First-principles data

## Nb$_3$WSe$_8$ in Cm, No. 8, ultrathin sheet, 1-layer slab
HISS results
computed electronic band gap: 0.00 eV

## Ca$_3$SeC$_3$ in P$\bar{6}$m2, No. 187, (11$\bar{2}$0) surface plane, 6.1 Å thick film
DFT (r2SCAN) results
surface energy σ: 1.01 J m-2

## dicobalt boride (Co$_2$B) in I4/mcm, No. 140, (1 0 0) surface plane, 9.8 Å thick film
DFT-PBEsol results
mean NN distance: 2.047 angstrom
vertical distance between the film's topmost and bottommost nuclei: 8.756 angstrom
smallest interatomic separation: 1.990 angstrom

## Ag2ZnSiO4 in Pc, Hg substituting for Zn, 1 in 4
hybrid DFT (HSE06) results
energy of substitution: 3.18 eV